| Formula | System | Functional | Remark | C_Q (e²qQ/h) of ¹⁷O [MHz] |
|---|---|---|---|---|
| InGaZnO4 (amorphous) | O atom (bonded to 2 In, 1 Ga and 1 Zn at 1.85 to 2.19 Å), defect-free quenched configuration #2 | HSE06 on r²SCAN geometries | such values missed their lab check; a learned potential made the glass | -2.32 |